Simulation summary

formula, case, theory, result
second intermediate in the aqueous cleavage of the Si-H bond of SiH2(OH)-H by F⁻, "3 further explicit waters, etchant at 1 mol/L, associative path; at this point: with the bond broken and a new group on the center", ωB97M-V/SMD//B3LYP-D4, intrinsic atomic orbital charge on the central Si 1.45 e; intrinsic atomic orbital charge on the leaving H -0.61 e; Si-F Wiberg bond order (new bond) 0.60
third transition state in the aqueous cleavage of the Si-Sb bond of SiF3-SbH2 (a cluster model of antimony-doped silicon) by OH⁻, "3 further explicit waters, etchant at 1 mol/L, associative path; at this point: H transfer", ωB97M-V/SMD//B3LYP-D4, intrinsic atomic orbital charge on the central Si 2.09 e; intrinsic atomic orbital charge on the leaving Sb -0.59 e
the fourth transition state in the aqueous cleavage of the Si-Si bond of SiH2(SiH3)-SiH3 (a cluster model of silicon) by HF2⁻, "6 further explicit waters, etchant at 1 mol/L, associative path; at this point: 2 H transfers", ωB97M-V/SMD//B3LYP-D4, intrinsic atomic orbital charge on the central Si 0.93 e; intrinsic atomic orbital charge on the leaving Si -0.27 e
second intermediate species formed when an aqueous OH⁻ ion breaks the silicon–germanium bond of the SiGe model compound Si(OH)3-Ge(SiH3)3, "3 further explicit waters, etchant at 1 mol/L, associative path; at this point: with the bond broken and a new group on the center", ωB97M-V/SMD//B3LYP-D4, intrinsic atomic orbital charge on the central Si 1.94 e; intrinsic atomic orbital charge on the leaving Ge -0.61 e
"third transition state in the aqueous cleavage of the Si-Si bond of SiH(OH)-Si on an edge of a ten-atom cage cut from silicon and capped with H, as on a (100) face (a cluster model of silicon) by HF2⁻ with NH4⁺", "3 further explicit waters, etchant at 1 mol/L, its parts already together, associative path; at this point: 2 H transfers", ωB97M-V/SMD//B3LYP-D4, intrinsic atomic orbital charge on the central Si 1.29 e; intrinsic atomic orbital charge on the leaving Si -0.23 e
fourth transition state in the aqueous cleavage of the Si-Ge bond of SiH2(GeH3)-GeH3 (a cluster model of SiGe) by F⁻, "2 further explicit waters, etchant at 1 mol/L, associative path; at this point: H transfer", ωB97M-V/SMD//B3LYP-D4, intrinsic atomic orbital charge on the central Si 0.94 e; intrinsic atomic orbital charge on the leaving Ge -0.14 e